DFT results

Task: estimate the DFT-r2SCAN result for hexagonal RbNaTl4 in P6/mmm.
Answer: 6s-projected local density of states at the Fermi level per eV per thallium atom 0.092 and 6p-projected local density of states at the Fermi level per eV per thallium atom 0.55

Task: estimate the DFT-r2SCAN result for Y2Ni2Ga7Ge in I4mm.
Answer: mean ε2 over 800–2500 nm (interband only, no Drude term) 41